First-principles data

HSE06 (partly with r2SCAN force constants) + T-matrix and Boltzmann transport predicts that interstitial Cu in zinc-blende AlAs in F-43m (charge +1, no free-carrier scattering, 1e20 defects/cm³) (remark: the same calculation in r2SCAN missed its lab check on dopants that give free carriers; the defect's scattering is probably a little low) has a lattice thermal conductivity at 300 K (with only the defect's force-constant change, as if it had no mass) of 60.9 W/(m K).
CCSD(T)//PBE0-D3(BJ) predicts that the gas-phase reaction PEt3 → PHEt2 + C2H4 (remark: not checked against measurements) has a reaction enthalpy at 298 K of 111.6 kJ/mol.
r2SCAN+rVV10//rev-vdW-DF2 gives the reaction Ta(CH3)I4* → TaI4* + CH3* on Al-terminated Al3Ta(110) (remark: the same calculation in rev-vdW-DF2 missed its lab check) an activation barrier from the adsorbed reactant of 0.51 eV.
RPBE//rev-vdW-DF2 predicts that the reaction H2* + Br* → HBr* + H* on Al-terminated γ-TiAl(110) (remark: not checked against measurements) has a reaction energy (each species adsorbed separately) of 0.72 eV.
LAK on r2SCAN geometries gives a Zn atom (neighbours O at 1.87, 1.97, 1.99 and 2.00 Å; nearest metal Zn at 3.08 Å; 2.41 Å from the defect) at interstitial H (charge +1; as a hydroxyl; nearest metals Zn at 2.4 Å, In at 2.4 Å, Zn at 2.5 Å, Zn at 2.7 Å and Zn at 2.7 Å) in a-In–Ga–Zn–O with cation ratio In:Ga:Zn = 1:3:2 (remark: such values missed their lab check; a learned potential made the glass) a quadrupole coupling C_Q of ⁶⁷Zn of 32.8 MHz and a field-gradient asymmetry η of 0.38.
r2SCAN+rVV10 gives atomic H adsorbed on GaN(0001), with H on three in four of the top Ga atoms (coverage 0.95 per nm², reacted: H2 (with H from the surface, unbound)) (remark: not checked against measurements; the slab has an unscreened polarization field; other products may be lower) a reactive adsorption energy from the gas (negative if exothermic) of -1.34 eV.
r2SCAN on r2SCAN+rVV10 geometries gives a surface Si atom (bonded to 2 Co, and to N of the adsorbate; 0.1 Å above the adsorbate-free surface's top heavy atom; one of 2 alike) beside adsorbed atomic N on CoSi2(111) (bare, Si-Co-Si termination) (coverage 0.91 per nm²) (remark: a bond of the surface opens) a Bader charge of Si (ground state) of 1.03 e and a Bader charge of Si (with the core hole, counting its charge) of 0.41 e.
DFT (r2SCAN) gives H_i in zinc-blende Si0.5Ge0.5 (an ordered alloy, in its lowest form at each charge) (remark: not checked against measurements) a relaxation volume (charge -1, Fermi level at the valence band top) of 1.6 Å³, a relaxation volume (charge -1, Fermi level at the conduction band bottom) of 4.4 Å³, a slope of the formation energy with tensile biaxial strain in the (001) plane (charge -1, Fermi level at the valence band top) of -11 meV/%, a slope of the formation energy with tensile strain under uniaxial stress along [110] (charge -1, Fermi level at the valence band top, minimum over orientations) of -12 meV/% and a slope of the formation energy with tensile strain under uniaxial stress along [110] (charge -1, Fermi level at the valence band top, maximum over orientations) of 1 meV/%.
r2SCAN + spin-orbit coupling predicts that AlB2-type NbB2 in P6/mmm (r2SCAN structure) has a mean Fermi velocity of 9.17 ×10⁵ m/s.
scalar-relativistic LDA gives the Sn–Lu pair (neutral atoms, isolated) (lowest electronic state found, spin-unrestricted) (remark: unlike r2SCAN's) a net number of unpaired spins (0.4 Å apart) of 1 and a net number of unpaired spins (2.6 Å apart) of 1.
ωB97M-V//ωB97X-D3(BJ) gives the gas-phase dissociative ionization e⁻ + Si(NH2)(OMe)2 → Si(NH2)(OMe) + OCH3⁺ (rearranged) + 2 e⁻ (remark: not checked against measurements) a thermochemical threshold energy at 0 K of 9.76 eV.
DFT-PBEsol gives the Σ9 (114)[1-10] symmetric tilt grain boundary in bcc W (pulled along its normal at 0 K with the lateral lattice held, 34-site bicrystal 4.5 Å across at its narrowest with boundaries 13 Å apart, 520 eV cutoff, strain counted from the clean bicrystal's length, tension positive) a normal stress (at 0% strain) of 0.2 GPa, a normal stress (at 3% strain) of 12.0 GPa, a normal stress (at 6% strain) of 21.7 GPa, a normal stress (at 9% strain) of 29.2 GPa, a normal stress (at 12% strain) of 34.3 GPa and a normal stress (at 13.5% strain) of 35.6 GPa.
transition-state theory on ωB97M-V//r2SCAN+rVV10 predicts that the reaction O-H* + MoOCl4 → O-MoOCl3* + HCl on methyl-terminated amorphous SiO2 with residual OH (2.8 Si-CH3 and 1.4 OH per nm²), a model of SiOCH (1.45 nm² cell, gas at 10 Pa) (remark: r2SCAN+rVV10 missed its lab check on sticking probabilities; one patch of a glass that a learned potential made; the slab may have a lower form) has a log10 of the net rate per site in s⁻¹, ignoring competing reactions (150 °C) of 0.0, a log10 of the net rate per site in s⁻¹, ignoring competing reactions (250 °C) of -0.2, a log10 of the net rate per site in s⁻¹, ignoring competing reactions (350 °C) of -0.3 and a log10 of the net rate per site in s⁻¹, ignoring competing reactions (450 °C) of -0.3.
RPBE on rescaled r2SCAN geometries predicts that a free-standing 1.83 nm thick (100) film of zirconium nitride in Fm-3m, cubic (8 atomic layers) has a density of states at the Fermi level of 0.326 states/(eV atom).
HSE06 on r2SCAN+rVV10 geometries gives ZrO2 (polar orthorhombic, No. 29) doped with Ga and Ta on 6.25% and 6.25% of the cation sites respectively (stress-free, one quasi-random Zr28Ga2Ta2O64 cell, lowest unconstrained path found for polarization reversal in 32 formula units) a calculated band gap (at the transition state) of 5.51 eV.
hybrid DFT (HSE06) gives an N vacancy near the SiO2/Si3N4 interface (6.2 Å into the amorphous Si3N4 from interface 2, at a site bonded to 3 Si) (remark: one site in one model) a net spin moment (charge state -1) of 0.00 μB and a shortest distance across the vacancy, Si-Si (charge state -1) of 2.87 Å.
DFT (r2SCAN) gives O on C's site next to O on C's site in 4H-SiC in P63mc (4H polytype, charge 0, C1 symmetry, atom: the defect's O with the shorter distance to its nearest Si, with 2 Si as neighbours) a single-atom (Einstein) wavenumber (stiffest axis, with all other atoms held) of 815 cm-1, a single-atom (Einstein) wavenumber (middle axis, with all other atoms held) of 478 cm-1 and a single-atom (Einstein) wavenumber (softest axis, with all other atoms held) of 303 cm-1.
HSE06 on r2SCAN geometries gives a Ga atom (bonded to 4 O at 1.78 to 1.97 Å) in non-crystalline Ga-Zn oxide of metal composition Ga:Zn = 1:2 (defect-free, quenched sample 2) (remark: such values missed their lab check; a learned potential made the glass; the sign means little, as η is near 1) a quadrupole coupling C_Q of ⁷¹Ga of 28.0 MHz.
scalar-relativistic r2SCAN gives the N–Ti pair (neutral atoms, isolated) (lowest electronic state found, head-on collision, by centre-of-mass energy) (remark: not checked against measurements) a distance of closest approach (at 300 eV) of 0.542 Å, a distance of closest approach (at 1000 eV) of 0.3445 Å and a distance of closest approach (at 3000 eV) of 0.2117 Å.
r2SCAN-D4/SMD//B3LYP-D4 predicts that the aqueous cleavage of the Si-O bond of Si(OSiH3)F2-OSiH3 (a cluster model of SiO2) by HF (2 further explicit waters, etchant at 1 mol/L, associative path) (remark: this method missed its lab check) has a Gibbs energy of the reactant complex relative to the separated reactants (25 °C) of 21.9 kJ/mol, a Gibbs energy of the first transition state relative to the separated reactants (Si-F forms and H transfer, 25 °C) of 33.2 kJ/mol, a Gibbs energy of the first intermediate relative to the separated reactants (adduct, 25 °C) of 26.8 kJ/mol, a Gibbs energy of the second intermediate relative to the separated reactants (adduct, 25 °C) of 28.3 kJ/mol and a Gibbs energy of the product complex relative to the separated reactants (25 °C) of 34.3 kJ/mol.
DFT (r2SCAN) predicts that Cr_Ti in rutile titanium dioxide has a distance from the Cr atom to its nearest neighbour, O (charge +2) of 1.69 Å, a displacement of the Cr atom from the lattice site (charge +2) of 0.24 Å, a distance from the Cr atom to its nearest neighbour, O (charge +1) of 1.67 Å, a displacement of the Cr atom from the lattice site (charge +1) of 0.21 Å, a distance from the Cr atom to its nearest neighbour, O (charge -1) of 1.97 Å and a displacement of the Cr atom from the lattice site (charge -1) of 0.00 Å.
hybrid DFT (HSE06) predicts that F on C's site in C in Fd-3m (charge 0, spin 3/2, about C3v symmetry, nucleus: C with 3 C at 1.47 to 1.48 Å, with the most spin, mean of 3 alike) (remark: a state with opposed spins is lower; not HSE06's ground state) has an isotropic ¹³C hyperfine coupling a of 54.0 MHz, an axial ¹³C hyperfine coupling b (A∥ = a + 2b) of 27.8 MHz, a net spin on the atom (in its Voronoi cell) of 0.704 electrons, a net s spin on the atom (in its PAW sphere) of 0.038 electrons and a net p spin on the atom (in its PAW sphere) of 0.451 electrons.
r2SCAN+rVV10 gives W_i within the layer of freestanding monolayer WSe2 (2H phase) under a biaxial tensile strain of 4% (remark: not checked against measurements) a binding energy of the free neutral atom to the sheet (positive if bound) of 5.08 eV.
r2SCAN+rVV10 predicts that a neutral Al atom on Si's site in Si(001)-(2×1)-Cl surface (2.36 nm² cell) has a mean length of the Al atom's bonds to the host (in the top atomic layer) of 2.52 Å, a mean length of the Al atom's bonds to the host (in the second atomic layer) of 2.46 Å, a mean length of the Al atom's bonds to the host (in the third atomic layer (between the dimer rows)) of 2.45 Å, a mean length of the Al atom's bonds to the host (in the third atomic layer (under a dimer row)) of 2.43 Å, a mean length of the Al atom's bonds to the host (in the fourth atomic layer (between the dimer rows)) of 2.44 Å and a mean length of the Al atom's bonds to the host (in the fourth atomic layer (under a dimer row)) of 2.41 Å.
transition-state theory on optB88-vdW//r2SCAN+rVV10 predicts that MoF6 adsorbed on a full inhibitor layer of ethanol (bound by EtOH + OH* → C2H5O* + H2O; 5.4 per nm²), less one molecule per cell, on amorphous Al2O3 with 7.2 OH/nm² (1.11 nm² cell) (remark: not checked against measurements; one patch of a glass that a learned potential made; the slab has a lower form; with estimated vibrations) has a Arrhenius activation energy of molecular desorption (400 °C) of 0.87 eV, a log10 of the rate constant of molecular desorption in s⁻¹ (250 °C) of 9.9, a log10 of the rate constant of molecular desorption in s⁻¹ (400 °C) of 11.7 and a log10 of the rate constant of molecular desorption in s⁻¹ (550 °C) of 12.9.
HSE06 on r2SCAN+rVV10 geometries predicts that wurtzite Al0.75Sc0.25N alloyed with Y at 16.7% of the cation sites ((0001) film at +2% biaxial strain, one quasi-random Al28Sc12Y8N48 cell, uniform polarization reversal through the layered hexagonal structure) (remark: not checked against measurements) has a switching barrier of 136.2 meV per formula unit.
DD-r2SCAN gives Rh_Hf in monoclinic hafnia (net spin 3 μB at charge +2 and 2 μB at charge +1) (remark: the same atoms are lower as another defect; the spin is unsure; a lower electronic state was found; the host also self-traps holes; such values missed their lab check) a vertical photoionization energy (hole release from charge +2) of 2.05 eV.
PBE0-D3(BJ)/SMD//B3LYP-D4 with no outer waters gives the reaction [Zr(OH)4(H2O)2] + C2H8O7P2 ⇌ [Zr(C2H5O7P2)(OH)(H2O)4] + H2O in aqueous solution (ligand, in any protonation state: 1-hydroxyethane-1,1-diphosphonate) (remark: not checked against measurements, and ωB97M-V/SMD's mean absolute error on binding constants is 8.1 log units) a log10 of the equilibrium constant at 25 °C of 17.3.
ωB97M-V//ωB97X-D3(BJ) predicts that the gas-phase dissociation Pd(hfac)2⁺ → Pd(hfac)⁺ + hfac (hfac: hexafluoroacetylacetonato) (remark: not checked against measurements) has a dissociation energy at 0 K of 2.75 eV.
transition-state theory on r2SCAN+rVV10 predicts that the reaction N-H* + Hf(MeCp)2Me(OMe) → N-Hf(MeCp)2(OMe)* + CH4 (Hf(MeCp)2Me(OMe) = methoxo(methyl)bis(methylcyclopentadienyl)hafnium) at a full inhibitor layer of acetic acid (bound by AcOH + NH2* → C2H3O2* + NH3; 4.3 per nm²), less one molecule per cell, on amorphous Si3N4 with surface densities of 4.3 NH2 and 4.3 NH per nm² (1.16 nm² cell, gas at 10 Pa) (remark: not checked against measurements; a spectator ligand has slipped on or left its metal; its edge-sharing tetrahedra may be unusually reactive; one patch of a glass that a learned potential made; the slab has a lower form; with estimated vibrations) has a log10 of the net rate per site in s⁻¹, ignoring competing reactions (150 °C) of -17.1, a log10 of the net rate per site in s⁻¹, ignoring competing reactions (250 °C) of -14.7 and a log10 of the net rate per site in s⁻¹, ignoring competing reactions (350 °C) of -13.1.
one-shot HSE06 on r2SCAN+rVV10 orbitals and geometries gives a freestanding (011)-oriented ZrO2 thin film 8 cation layers thick, cut from the ferroelectric orthorhombic Pca2_1 phase (polar axis c, with 1 × (O replaced by N on the positive face and H⁺ added on the negative face) per 38 Å² cell) (remark: not checked against measurements; sensitive to the arrangement of H; the k-mesh can miss a band edge) an ionisation energy (polarization's positive face) of 6.57 eV, an ionisation energy (polarization's negative face) of 6.36 eV, an electron affinity (polarization's positive face) of 1.73 eV, an electron affinity (polarization's negative face) of 1.52 eV and a calculated band gap (counting any surface states) of 4.84 eV.
r2SCAN with semicore states predicts that an O atom (bonded to 2 In and 2 Zn at 2.01 to 2.31 Å) in non-crystalline In-Zn oxide of metal composition In:Zn = 1:1 (defect-free, quenched sample 2) (remark: such values missed their lab check; a learned potential made the glass) has a quadrupole coupling C_Q of ¹⁷O of 2.99 MHz.